Within PBEsol ΔSCF on r2SCAN geometries, the Al–Ga complex (Al_Ga–Ga_i) in beta-Ga2O3 (space group C2/m) (charge +3, on the Ga site with 4 O at 1.84 to 1.87 Å, atom: Ga with 4 O at 1.75 to 1.92 Å and 1 Ga at 2.61 Å, part of the defect) (remark: such values missed their lab check, which had only other elements) is found to have a Ga 2p core-level shift with respect to the site-averaged pristine bulk value of 1.70 eV.
Within LAK ΔSCF on r2SCAN geometries, a random atom in amorphous phase of InGaZnO4 (270 K/ps quench) (non-defective) (remark: not checked against measurements; a learned potential made the glass) is found to have a Ga 2p core-level shift (CLS) averaged over 16 sites and referenced to the mean Ga binding energy in the defect-free film of 0.07 eV, a XPS binding-energy shift of Ga 2p from the gallium average in the defect-free film (lowest value among 16 sites) of -0.37 eV, a Ga 2p binding energy minus its mean over Ga atoms in the defect-free film, highest of 16 sites of 0.61 eV, a 1σ spread of the Ga 2p core-level binding-energy shift over 16 sites of 0.24 eV, a Ga 2p BE shift vs. the defect-free film's Ga mean (average of the 10 sites with 4 O as bonded neighbors) of 0.12 eV and a Ga 2p BE shift vs. the defect-free film's Ga mean (average of the 6 sites with 5 O as bonded neighbors) of -0.01 eV.